First-principles data

Crystal & Symmetry & System & Functional & Remark & Result \\
\hline
Ge(110) surface with each topmost Ge atom bonded to one F atom & - & etch step (*Ge)(*GeF)2GeF + HF(g) → (*GeF)2GeF2 + *GeH (HF breaking the Ge-Ge back bond), 1.36 nm² cell & r2SCAN+rVV10 & not checked against measurements & pre-reaction adsorption energy (negative = favorable) -0.42 eV; ΔE_rxn from isolated reactants to product -0.09 eV \\
3C-SiC & F-43m & W on Si's site, charge +1, 1 unpaired electron, no free-carrier scattering, 1e20 defects/cm³ & HSE06 (partly with r2SCAN force constants) + T-matrix and Boltzmann transport & the same calculation in r2SCAN missed its lab check on dopants that give free carriers; the defect's scattering is probably a little low; leaves out scattering by the defect's spin or reorientation; from a small supercell, whose images affect the defect strongly; the force constants are rough & 300 K lattice thermal conductivity with phonon MFPs boundary-limited to 20 nm 29.4 W m⁻¹ K⁻¹; 300 K lattice thermal conductivity with phonon MFPs boundary-limited to 100 nm 60.3 W m⁻¹ K⁻¹; 300 K lattice thermal conductivity with phonon MFPs boundary-limited to 1000 nm 87.7 W m⁻¹ K⁻¹ \\
Cu & Fm-3m & Zn-H pair (Zn on Cu's site and interstitial H), 108-site supercell, 3.10 Å apart, sharing 3 host neighbours, H beside 6 Cu & DFT-r2SCAN & - & d_min(H-Cu) 1.83 Å \\
HfSiO4 (hafnium orthosilicate) & No. 141 & B_Si–H_i center, charge 0, atom: B with 3 O at 1.39 to 1.41 Å, part of the defect & PBEsol ΔSCF on r2SCAN geometries & such values missed their lab check, which had only other elements & B 1s XPS chemical shift vs. B on the Si site (q = -1) 0.37 eV \\
Y diffusion in bulk hcp Ru & - & - & RPBE & the same calculation in r2SCAN missed its lab check & activation energy for diffusion (including any defect formation energy) 4.02 eV \\
hydroxylated β-Ga2O3(010), with 5.8 terminal OH and 5.8 bridging OH per nm² & - & Ga atom (in C2H6GaO; bonded to O and C, and to 2 O of the surface) of the adsorbed product of the step O-GaEt2* + H2O → O-GaEt(OH)* + C2H6 (earlier: GaEt3 binds at O-H and loses Et as C2H6), coverage 0.73 per nm² & r2SCAN ΔSCF on r2SCAN+rVV10 geometries & its lab check passed, but had no case like this; the product may have lower forms & Ga 2p3/2 BE shift from the substrate signal 0.36 eV; Ga 2p3/2 BE shift from the substrate line (initial-state part only) 0.36 eV; Ga 2p3/2 XPS shift due to final-state effects, measured from the substrate's own peak 0.00 eV \\
α-Al2O3 & R-3c & Cl on O's site next to Ge on Al's site, in its lowest form at each charge & DFT-r2SCAN & the supercell may bias an open shell's anisotropy; not checked against measurements & algebraically smallest eigenvalue of P_ij, the elastic dipole tensor, in the -1 charge state with E_F at the valence-band edge (positive if the crystal expands) 26.2 eV; intermediate principal double-force moment of the defect (elastic dipole, positive = expansive), charge -1, Fermi level at the top of the valence band 44.7 eV; elastic dipole tensor, max. principal value (q = -1, E_F at VBM, > 0 for expansion) 52.0 eV \\
WSe2 & - & recoiling Se atom, 2H polytype, bonded to 3 W, 150-atom cell at 0 K, at r2SCAN+rVV10's lattice, kicked along [0.7 0.3 -1 0.48], 31° from pointing at a bonded neighbour, on a line that passes 0.9 Å from the Se atom 4.6 Å ahead, one trajectory after a recoil of 67.5 eV & RPBE on r2SCAN geometries & not checked against measurements & stored defect energy after relaxation 6.66 eV \\
the reaction cyclo[CCHCH(O)CHCH]* → cyclo[CCHCHCHCH]* + O* on Pt(111) & - & - & rev-vdW-DF2 & this method missed its lab check & activation energy from the adsorbed reactant 0.97 eV \\
OCH3-functionalized α-cristobalite SiO2(101) (4.9 groups/nm²) & - & surface O atom (bonded to Si, and to Ga of the adsorbate; 1.3 Å below the adsorbate-free surface's top heavy atom) beside reacted GaMe3 (split into C2H6Ga (on O) and C2H6 (with CH3 from the slab, with no bond to the surface)), coverage 0.61 per nm² & r2SCAN+rVV10 & other products may be lower & interatomic distance between bonded O and Si atoms 1.59 Å; length of the O-Ga bond to the adsorbed species 1.84 Å \\
gaseous MoCl5(NH2) & - & name: amidopentachloromolybdenum & CCSD(T)//ωB97X-D3(BJ) & not checked against measurements; a large triples correction & adiabatic ionisation potential (AIP) for forming the rearranged cation 8.91 eV; anion VDE 4.45 eV \\
2+/1+ couple [Cu(CH5N)(H2O)5]²⁺/[Cu(CH5N)(H2O)3]⁺ in water, with 2 H2O released & - & ligand, in any protonation state: methylamine & ωB97M-V/SMD//B3LYP-D4 with no outer waters and a literature proton hydration energy & this method missed its lab check; the method's mean absolute error on like measurements is 0.49 V & standard reduction potential vs. SHE 0.66 V \\
hydroxylated monoclinic HfO2 (-111) facet with 2.3 terminal OH and 2.3 μ-OH groups per nm² & - & surface Hf atom (bonded to 6 O and H; 1.7 Å below the adsorbate-free surface's top heavy atom) beside intact adsorbed Hf(NEt2)4, coverage 0.57 per nm² & HSE06 ΔSCF on r2SCAN+rVV10 geometries & its lab check passed, but had no case like this; at best metastable, as a reacted form is lower; less sure, as electrons probably drifted into a level that the hole pulls down; less sure for a transition metal in a compound & Hf 4f7/2 BE shift from the substrate signal 0.14 eV \\
β-phase Si3N4 (0001) surface functionalized with NH2 at 6.0 groups/nm² and NH at 6.0 groups/nm² & - & etch step (*N)2GeF2 + HF(g) + H2O(g) → (*N)GeF3···*NH + H2O(g) (HF adding across the Ge-N back bond, with H2O as the proton's relay; once the site has reacted with 1 HF; Ge in place of the reacting Si atom; the site also has a dative bond to *NH2), 1.50 nm² cell & transition-state theory on HSE06-D3(BJ)//r2SCAN+rVV10 & r2SCAN+rVV10 missed its lab check on barriers; a higher saddle may lie on the way & log10(k/s⁻¹) for barrier crossing from the adsorbed state at 25 °C -5.5; log10(k/s⁻¹) for barrier crossing from the adsorbed state at 250 °C 2.2; log10(k/s⁻¹) for barrier crossing from the adsorbed state at 600 °C 6.4 \\
a-GaZnO (Ga:Zn = 1:2) & - & O atom (bonded to 1 Ga and 2 Zn; to 1 Ga and 3 Zn without the defect; 3.20 Å from the defect) at interstitial H (charge +1; as a hydroxyl; nearest metals Ga at 2.4 Å, Zn at 2.5 Å, Zn at 2.5 Å, Zn at 2.7 Å and Zn at 2.7 Å) & LAK on r2SCAN geometries & such values missed their lab check; a learned potential made the glass; includes a lasting rearrangement of the glass & ¹⁷O C_Q 3.38 MHz \\
the aqueous cleavage of the Si-N bond of SiF2-NH in the ring SiF2NH(SiH2NH) (a cluster model of silicon nitride) by H3PO4 & - & 3 further explicit waters, etchant at 1 mol/L, associative path & ωB97M-V/SMD//B3LYP-D4 & this method missed its lab check; ωB97M-V's Si-N barriers are far below those from measured etch rates & ΔG‡(25 °C, largest rise from reactants or any earlier minimum) 37.7 kJ/mol; common logarithm of the transition-state theory (TST) rate per bond per second in 1 molar etchant at 25 °C 6.2 \\
MoC & P-6m2 & Mn on C's site, rich limits set by the pure elements or spontaneous vacancies, ignoring other compounds & DFT-r2SCAN & not checked against measurements & Mn impurity formation energy in the Mo-rich limit, referenced to bulk Mn 4.39 eV; Mn impurity formation energy in the C-rich limit, referenced to bulk Mn 4.82 eV \\
Si(111)-F surface & - & reaction H(g) + F* → HF(g) (abstraction by a radical) at a surface Si atom, 1.15 nm² cell & r2SCAN+rVV10 & - & ZPE correction to the activation barrier, relative to the adsorbed state -0.05 eV; ZPE(TS) − ZPE(separated reactants) -0.02 eV; zero-point energy correction to the adsorption energy before reaction 0.03 eV \\
AlN & F-43m & cleavage on the (111) plane, cut between atomic planes 1.89 Å apart, with Al outermost on one side and N on the other & DFT-r2SCAN & - & maximum atomic moment m_max at a rigid cleavage opening of 1.9 Å 0.35 μ_B; maximum atomic moment m_max at a rigid cleavage opening of 2.6 Å 0.42 μ_B; maximum atomic moment m_max at a rigid cleavage opening of 3.6 Å 0.44 μ_B \\
otherwise clean Si0.25Ge0.75(001)-2×1 & - & band of the Si-H stretch of SiH bonded to two Ge and Si (2 modes per cell) at the reacting site before the step H* + H* → H2(g) (at the two atoms of one dimer (Si-H and Si-H)), 2.5 nm² cell & r2SCAN+rVV10 & - & mean harmonic wavenumber weighted by IR intensity 2163 cm⁻¹; 0→1 transition wavenumber (Morse oscillator estimate) 2082 cm⁻¹; harmonic frequency ω of the deuterated analog (D for H) 1556 cm⁻¹ \\
the reaction HCHO* → CH2* + O* on Mo(110) precovered with 2.3 (EtCp) per nm² & - & 1.75 nm² cell & r2SCAN+rVV10//rev-vdW-DF2 & the same calculation in rev-vdW-DF2 missed its lab check on clean surfaces' barriers & activation energy from the adsorbed reactant 0.54 eV; activation energy of the reverse reaction from the separately adsorbed products 2.23 eV \\
TiSi2 (titanium disilicide) & No. 63 & N_i–V_Ti center & DFT-PBEsol & not checked against measurements & relative formation energy of N (most stable site = 0) under extreme Ti-rich conditions, at which a native defect forms at no energy cost 2.01 eV; relative formation energy of N (most stable site = 0) under extreme Si-rich conditions, at which a native defect forms at no energy cost 0.00 eV; formation energy above that of the most favorable N site, for chemical potentials at the middle of their allowed range 0.20 eV \\
bare Pd(111) & - & C atom (in C2H5; bonded to 3 H and C) of the adsorbed product of the step ZnEt2 → ZnEt* + Et*, coverage 0.95 per nm² & RPBE ΔSCF on r2SCAN+rVV10 geometries & not checked against measurements; the product may have lower forms & C 1s CLS (reference: C bonded to 3 H and C in gas-phase Et2Zn, work function φ of the adsorbate-free surface added) -1.41 eV \\
reaction 2 RuH2(PF3)4(g) + 3 SiHCl3(g) + H2(g) → Ru2Si3(s) + 8 PF3(g) + 9 HCl(g) & - & - & optB88-vdW//rev-vdW-DF2 & this method missed its lab check, putting depositions too far uphill & ΔG at 200 °C with each gas at 1 bar 0.22 eV \\
reaction Rh(EtCp)* + O* → Rh* + cyclo[C(CH2CH3)CH(O)CHCHCH]* on Rh(100) & - & - & r2SCAN+rVV10//rev-vdW-DF2 & the same calculation in rev-vdW-DF2 missed its lab check; the saddle is only one stage's, and another may be higher; DFT didn't follow the whole path & E_a relative to separately adsorbed reactants 1.96 eV \\
the gas-phase dissociative electron attachment e⁻ + MgCl(NEtMe) → Mg(NEtMe) + Cl⁻ & - & - & B2GP-PLYP-D3(BJ)//ωB97X-D3(BJ) & not checked against measurements & reaction threshold energy from thermochemistry at 0 K 1.30 eV \\
cubic diamond (carbon) & - & Pt_C center, charge -2, spin 1, about C3v symmetry, nucleus: C with 4 C at 1.54 to 1.56 Å, 2.98 Å from the atom with the most spin, mean of 3 alike & DFT-HSE06 & the ground state is unsure & A(¹³C) principal value (smallest in magnitude) 5.15 MHz; principal ¹³C hyperfine coupling constant of intermediate magnitude 6.44 MHz; largest-magnitude principal value of the ¹³C hyperfine tensor 6.72 MHz; core polarisation term of the ¹³C isotropic HFCC -0.84 MHz \\
gas-phase ligand-exchange reaction Ti(CH3)2F2 + Al(CH3)3 → Ti(CH3)3F + Al(CH3)2F & - & - & collision-limit rate theory on r2SCAN-D4//ωB97X-D3(BJ) & not checked against measurements; no saddle was found, and the real rate may be far lower & upper-bound log₁₀[k_∞(100 °C)/(cm³ molec⁻¹ s⁻¹)] -12.0; upper-bound log₁₀[k_∞(200 °C)/(cm³ molec⁻¹ s⁻¹)] -11.3; upper-bound log₁₀[k_∞(300 °C)/(cm³ molec⁻¹ s⁻¹)] -10.8; upper-bound log₁₀[k_∞(400 °C)/(cm³ molec⁻¹ s⁻¹)] -10.5 \\
alpha-gallium(III) nitride & - & Ru_Ga center, charge +2, spin 1/2, about Cs symmetry, nucleus: N with 1 Ru at 1.93 Å and 3 Ga at 2.02 to 2.03 Å, 1.93 Å from the atom with the most spin & r2SCAN on HSE06 geometries & in a test radical the isotropic part was over 25% off the all-electron value & a_iso(¹⁴N) 3.66 MHz; dipolar hyperfine coupling T of ¹⁴N (A∥ = A_iso + 2T) 4.14 MHz \\
diffusion of the substitutional Mn–Al-vacancy pair along the Σ3 (112)[1-10] STGB of CsCl-type IrAl & - & - & DFT-r2SCAN & not checked against measurements & defect formation energy at the boundary minus that of the same defect in bulk IrAl 0.46 eV \\
OH adsorbed on Co(0001), with a full layer of H in fcc hollows & - & coverage 1.19 per nm², intact & r2SCAN+rVV10 & at best metastable, as a reacted form is lower in r2SCAN+rVV10; a bond of the surface opens & adsorption-induced deformation energy of the surface 1.19 eV; adsorbate deformation energy 0.01 eV; interaction energy (E_int) of the distorted fragments, adsorbate and surface -3.38 eV; non-local dispersion part of the adsorption energy -0.13 eV; ΔZPVE upon adsorption 0.13 eV; largest harmonic wavenumber of the adsorbed species 3822 cm⁻¹ \\
a-Hf2Si2O5N2 & - & reaction Hf-N + H2 → Hf-H + H-N of one molecule with one Hf-N bond, at one 2.22 Å bond picked as typical, with the attacked Hf bonded to 3 O and 4 N, and the leaving N to 4 Hf at angles of 94°, 112° and 113° to the bond, with the molecule beside it, before it reacts & r2SCAN+rVV10 & a learned potential made the glass & Hf–N distance (attacked atom to leaving atom) 2.22 Å; d(Hf–H) between the attacked atom and the attacking atom from the molecule 6.17 Å; internuclear distance r between the attacking and transferred H atoms of the molecule 0.76 Å; interatomic distance between the departing N and the migrating H 6.93 Å \\